- Co₂SbAsSe₂ in P2₁: PBEsol average electron effective mass 3.05 m0
- SbGaSO₆ in P312: r²SCAN+D3(BJ) average electron effective mass 0.63 m0